| Crystal | Space group | System | Theory | Remark | Result |
|---|---|---|---|---|---|
| monoclinic gallia | - | iron replacing gallium paired with beryllium replacing gallium (FeGa–BeGa), charge 0, at a 6-fold site of Ga and a 4-fold site of Ga, C1 symmetry, local vibrational mode: the 2nd highest of 2 | r2SCAN meta-GGA | its lab check passed, but had no case like this; may lie within the host's longitudinal optical band | harmonic vibrational frequency 831 cm-1 |
| the reaction Ti(CH3)Cl3* → Ti(CH3)Cl2* + Cl* on Si-terminated C54-TiSi2(111) precovered with 5.9 I per nm² | - | 1.36 nm² cell | harmonic transition-state theory on RPBE//rev-vdW-DF2 | the layer has a lower arrangement that the search missed; any barrier to entering the layer is left out; may be too fast, as any rise to the separated fragments isn't counted | log10(s_r) at 300 °C, with s_r the reactive sticking coefficient without blocking by the layer -15.0 |
| reaction Al(CH3CH(CH2)CH3)Cl* → Al(CH3CH(CH2)CH3)* + Cl* on Al/Cu-terminated η2-CuAl(001) (axes b < c < a) | - | - | RPBE//rev-vdW-DF2 | - | intrinsic activation energy of the surface step, from the adsorbed reactant 0.35 eV |
| HfO2 | Pca21 | F on O's site next to Y on Hf's site, charge -1, spin 1/2, on the O site with 3 Hf at a mean 2.10 Å, about C1 symmetry, nucleus: O with 3 Hf at 2.05 to 2.17 Å and 1 Y at 2.91 Å, 2.17 Å from the atom with the most spin | PBEsol on HSE06 geometries | this charge is never the stable one; the electron may be partly the host's own | Fermi contact hyperfine coupling a_iso of ¹⁷O -9.40 MHz; uniaxial hyperfine constant b of the oxygen-17 nucleus (A∥ = a + 2b) -5.02 MHz; electric quadrupole interaction constant eQV_zz/h of O-17 1.46 MHz; site spin magnetisation (Voronoi-cell integration) 0.065 electrons |